Ba2Ir3O8 (C2/m); DFT-r2SCAN; maximum local magnetic moment: 0.29 Bohr magnetons; volume magnetization μ_0M: 0.00 T
Zn₅Ga₁₆Sn₃SbAs₂₃ (P1, No. 1); DFT-r2SCAN; volume: 23.5 A^3/atom
Gd₃NTe₃ (Cmce, No. 64); r2SCAN+rVV10; maximum local magnetic moment: 6.85 Bohr magnetons; volume magnetization μ_0M: 0.00 T; FM stabilisation energy against the most favourable competing order: -3 meV per magnetic atom
Sc₃RhS₆ (F222, No. 22); G0W0 from r2SCAN, before the exciton; calculated fundamental gap from G0W0 without electron–hole interaction: 1.87 eV
Ni₆Si₂B (P6̄2m, No. 189), (202̄1) surface, no spin; DFT-r2SCAN; work function Φ: 4.93 eV
OsGaAl (Fdd2, No. 43); DFT-r2SCAN; calculated E_gap: 0.80 eV
KAlSi (P4/nmm, No. 129), (001) surface; r2SCAN+rVV10; surface energy γ: 0.18 J/m^2
La4Ni15Br (R-3m); DFT-r2SCAN; calculated density: 7.92 g/cm^3; formation energy with respect to competing phases: 137 meV/atom; cohesive energy of the solid: 4.59 eV atom⁻¹; N(E_F): 0.51 per eV per atom
GaZr₄N₄ (Cmcm, No. 63); DFT-r2SCAN; volume: 13.0 A^3/atom
CsSiTe₂ (I4̄2m, No. 121); DFT-r2SCAN; volume: 54.1 A^3/atom
Zr7Sn2N6 (P-3m1); DFT-r2SCAN; net magnetic moment μ: 0.00 μB/atom
LiTiCoGe (F4̄3m, No. 216); DFT-r2SCAN; formation energy from the elements: -0.51 eV atom⁻¹